trigonal ErAgP2Se6 (#163) was studied in r2SCAN+rVV10, where its electron effective mass equals 1.40 electron masses. Within r2SCAN, CsBeH3 (C2/m) is found to have an electron effective mass of 0.74 electron masses. tetragonal Ba2LaBiO6 (#87) was studied in r2SCAN, where its electron effective mass equals 0.50 electron masses. monoclinic Fe3O4F2 (#12) was studied in r2SCAN+U, where its electron effective mass equals 0.96 electron masses. monoclinic ordered CuAlTe0.5Se1.5 (#5) was studied in r2SCAN, where its electron effective mass equals 0.18 electron masses. monoclinic GaTeI7 (#7) was studied in r2SCAN+rVV10, where its electron effective mass equals 1.20 electron masses. rhombohedral Gd3ScO6 (#148) was studied in r2SCAN, where its electron effective mass equals 0.92 electron masses. Within r2SCAN+rVV10, orthorhombic GeF2 (#19) is found to have an electron effective mass of 1.10 electron masses. Cs3LiCo2Br8 (P-3m1) was studied in r2SCAN+U+rVV10, where its electron effective mass equals 22.00 electron masses. rhombohedral CsSmS2 (#166) was studied in r2SCAN+rVV10, where its electron effective mass equals 0.49 electron masses. KLaZrO4 (P-421m) was studied in r2SCAN, where its electron effective mass equals 0.87 electron masses. tetragonal ScNpMoO6 (#102) was studied in r2SCAN, where its electron effective mass equals 3.90 electron masses.